First-principles data

Na3Cu3P2Se4S4 (space group P1) / LAK (remark: doubtful: it includes the strain energy of another functional's geometry) / ΔE_mix vs. P1 Na3Cu3P2S8 and P1 Na3Cu3P2Se8 2.304 meV/atom